substrate-free alpha-Al$_2$O$_3$ film (R$\bar{3}$c corundum) with (0001) orientation and 7 layers of cations, bare (2×2) cell, 1 Ga_Al per 78 Å², dopants in the cation layer beneath the outermost one, indexed on a 4.8 × 4.8 × 13.0 Å cell by r2SCAN+rVV10 (remark: not checked against measurements) -> mean CN_eff(Ga) 6.0, mean distance from Ga to its bonded neighbours 1.966 Å, average Bader charge of Ga 2.00 e, average change in bond vectors far from the dopants 0.00 Å
freestanding ZrO$_2$ membrane with ($\bar{1}$11) faces and 6 cation layers, derived from the monoclinic P21/c polymorph, Zr-site Ga doping in the outermost metal layer, 2 Ga and 1 vacant O site per 44 Å² of film, uncapped by r2SCAN+rVV10 (remark: not checked against measurements) -> mean CN_eff(Ga) 4.3, mean distance from Ga to its bonded neighbours 1.932 Å, average Bader charge of Ga 1.92 e, d$_{min}$(Ga–Ga) 3.21 Å, minimum distance between Ga and the oxygen vacancy 2.27 Å, average change in bond vectors far from the dopants 0.05 Å
a free-standing (100) film of 6 cation layers cut from polar orthorhombic (Pca21) Hf0.5Zr0.5O2, polar axis c, Hf and Zr in alternate planes, 1×2 cell, bare, doped with 2 Ga for Hf and 1 O vacancy per 51 Å² cell, dopants in the second cation layer at the face with the lower vacuum level before doping by r2SCAN+rVV10 (remark: not checked against measurements; the doped film is only metastable) -> mean CN_eff(Ga) 3.95, mean distance from Ga to its bonded neighbours 1.858 Å, average Bader charge of Ga 1.92 e, d$_{min}$(Ga–Ga) 4.79 Å, minimum distance between Ga and the oxygen vacancy 2.61 Å, average change in bond vectors far from the dopants 0.13 Å